Calculated properties

[PBE+D3] As2 In4 N1 P1 (No. 1), neutral interstitial O atom (O_i), periodic cell with 32 atoms: calculated HOMO-LUMO gap = 0.017 eV
[DFT (PBEsol)] Ge7 Si5 Sn2 (No. 44): calculated HOMO-LUMO gap = 0.000 eV